DFT results

We ran r²SCAN on triclinic Na3Ge3TaSi2O14 [#1] and found that its bulk modulus is 80 GPa.

We ran r2SCAN+rVV10 on neutral V(In) in tetragonal In3Te2Se [#139] and found that its change of the net moment by a vacancy is 0.00 μB.

We ran HSE06 with spin-orbit coupling where it matters, at 300 K on tetragonal CuBe2AlTe4 [#82] and found that its density-of-states mass of the holes in HSE06 is 0.65 mₑ.

We ran r²SCAN on monoclinic Ti2GeSi3 [#5] and found that its mean energy of a set of vacancies is 2.23 eV.

We ran r2SCAN+rVV10 on monoclinic KTaW5S12 [#6] and found that its shear modulus is 25 GPa and its Young's modulus is 61 GPa.

When monoclinic Cr5Ge3 [#9] is calculated with r²SCAN, the bulk modulus is 76 GPa.

We ran r²SCAN on triclinic Na3SrTaO5 [#2] and found that its volume is 13.4 Å³/atom.

When tetragonal Sr4Sb2S [#122] is calculated with r2SCAN+rVV10, the volume is 32.8 Å³/atom.

We ran r²SCAN on CrFeCo3RhSi2 [Pmm2] and found that its magnetic moment is 1.25 μB/atom.

We ran r²SCAN on a (0 1 0) slab of monoclinic Ca2Al2S5 [#15] and found that its surface energy is 0.38 J/m2.

We ran r2SCAN+rVV10 on a (3 1 0) slab of cubic La4Si3 [#220] and found that its surface energy is 1.19 J/m2.

When monoclinic Ba4Sr2C9 [#12] is calculated with r²SCAN, the bulk modulus is 55 GPa.